When Ba2Mg4InGa3 (P-4m2) is calculated with r²SCAN, the volume-normalized absorption cross section of a small nanosphere in water (400–700 nm) is 17 μm²/μm³ and the volume-normalized absorption cross section of a small nanosphere in water (700–1350 nm) is 9.1 μm²/μm³.